DFT results

[optB88-vdW//r2SCAN+rVV10] clean Cu(111) surface, reaction [C6H6N]* + Ru(acac)2(CO)2 → acac* + [C6H6N]Ru(acac)(CO)2 (Ru(acac)2(CO)2 = bis(acetylacetonato)dicarbonylruthenium) at a full inhibitor layer of aniline (bound by aniline → C6H6N* + ½ H2; 5.4 per nm²), less one molecule per cell,, supercell area of 1.48 nm² (remark: not checked against measurements; a surface atom is drawn up, over an unknown barrier; an inhibitor lifts off the surface, over an unknown barrier; from a constrained structure, not a true saddle): TS energy relative to separated reactants = 2.06 eV, Ea from the adsorbed state = 2.84 eV
[optB88-vdW//r2SCAN+rVV10] TiN(111) ending in a complete oxygen layer at the would-be nitrogen sites, with every third O atom bonded to H, reaction O-H* + Ru(cymene)(chd) → O-Ru(chd)(cymene·H)* (Ru(cymene)(chd) = (1,3-cyclohexadiene)(p-cymene)ruthenium), supercell area of 0.93 nm² (remark: r2SCAN+rVV10 missed its lab check on barriers; from a constrained structure, not a true saddle): TS energy relative to separated reactants = -0.33 eV
[rev-vdW-DF2//r2SCAN+rVV10] a-SiO2 with a surface OH coverage of 4.1 per nm², reaction AlHMe2 → AlC2H6* + H* (AlHMe2 = hydridodimethylaluminium) at a full inhibitor layer of (dimethylamino)trimethylsilane (bound by SiMe3(NMe2) + H* → SiC3H9* + C2H7N; 2.8 per nm²), supercell area of 1.45 nm² (remark: not checked against measurements; one patch of a glass that a learned potential made; the slab has a lower form): TS energy relative to separated reactants = 0.14 eV, Ea from the adsorbed state = 0.66 eV, ΔETS = ETS(with inhibitor) − ETS(without inhibitor), best site on each surface = 0.18 eV, reaction energy with the products still adsorbed, referenced to the separated reactants = -1.88 eV
[r2SCAN+rVV10] clean W(110) surface, reaction [C4H9S]* + MoF6 → F* + [C4H9S]MoF5* at a full inhibitor layer of butanethiol (bound by BuSH → C4H9S* + ½ H2; 6.1 per nm²), supercell area of 1.48 nm² (remark: not checked against measurements; the top may be a constrained point on the way into the layer): TS energy relative to separated reactants = 0.37 eV
[ωB97M-V//r2SCAN+rVV10] amorphous Al2O3 with 7.2 OH per nm², reaction C10H23OSi* + H2 → C10H24OSi + H* at a full inhibitor layer of (dimethylamino)dimethyl(octyl)silane (bound by SiMe2(nOct)(NMe2) + H* → SiC10H23* + C2H7N; 2.7 per nm²), 1.11 nm² cell (remark: r2SCAN+rVV10 missed its lab check on layers' densities and losses; crowded by its periodic images; one patch of a glass that a learned potential made; the slab has a lower form): TS energy relative to separated reactants = 1.73 eV
[optB88-vdW//r2SCAN+rVV10] bare Ir(111), reaction [C5H14NSi]* + MoO2Cl2 → Cl* + [C5H14NSi]MoO2Cl* at a full inhibitor layer of (dimethylamino)trimethylsilane (bound by SiMe3(NMe2) → SiC5H14N* + ½ H2; 1.9 per nm²), 1.59 nm² cell (remark: not checked against measurements; an unconfirmed saddle): TS energy relative to separated reactants = 0.12 eV, Ea from the adsorbed state = 0.92 eV
[HSE06-D3(BJ)//r2SCAN+rVV10] aminated m-HfO2(001) with 3.8 bridging NH2/nm² and 3.8 bridging OH/nm², reaction N-H* + HfCl4 → N-HfCl3* + HCl at a full inhibitor layer of butanethiol (bound by BuSH + NH2* → C4H9S* + NH3; 3.8 per nm²), less one molecule per cell,, supercell area of 1.06 nm² (remark: not checked against measurements; an unconfirmed saddle; the slab has a lower form): TS energy relative to separated reactants = -0.18 eV, Ea from the adsorbed state = 2.26 eV, ΔETS = ETS(with inhibitor) − ETS(without inhibitor), best site on each surface = 1.00 eV
[rev-vdW-DF2//r2SCAN+rVV10] (110) face of molybdenum with a half monolayer of atomic oxygen adsorbed in threefold hollow positions (2×1 periodicity), reaction Hf(NMe2)4 → C8H23HfN4* + H* (by C-H scission, on the surface's metal atoms; Hf(NMe2)4 = tetrakis(dimethylamido)hafnium) at a full inhibitor layer of aniline (bound by aniline → C6H6N* + ½ H2; 3.9 per nm²), less one molecule per cell,, supercell area of 1.82 nm² (remark: not checked against measurements): TS energy relative to separated reactants = -0.18 eV, Ea from the adsorbed state = 0.55 eV, ΔETS = ETS(with inhibitor) − ETS(without inhibitor), best site on each surface = 1.85 eV, reaction energy with the products still adsorbed, referenced to the separated reactants = -0.46 eV